PbGeSi16C2 [Cm, no. 8] by HSE06 (remark: doubtful: it includes the strain energy of another functional's geometry) -> ΔH_mix relative to GeSi8C (R3m) and PbSi8C (R3m) 1.259 meV per atom